First-principles data

## cubic InSb (F-43m, #216), in shear on (111) along [11-2], other stresses relaxed
DFT-r2SCAN results
shortest In-Sb distance (among the unstrained crystal's neighbours, at the highest stress): 2.83 Å
longest In-Sb distance (among the unstrained crystal's neighbours, at the highest stress): 2.90 Å